Computed values

Calculations on a (001)-oriented surface of orthorhombic YNiO₃ (10.3 Å thick layer) with HSE06 (remark: doubtful: it includes the strain energy of another functional's geometry) yield a γ_surf of 1.2 J/m^2.

With PBEsol, we obtain for a (101̄0)-oriented surface of YbCuBi [P6₃mc] (4.0 Å thick layer) a γ_surf of 0.9 J/m^2.